Pb5SnS6 in C2/m / r2SCAN+rVV10 / hole band mass in a direction inclined at 14° to [001]: 0.13 m0 / hole mass m_h (⊥ to that direction): 0.14 m0
Sr3FeMoO7 in I4mm / r2SCAN+U / ab-plane hole mass: 1.0 m0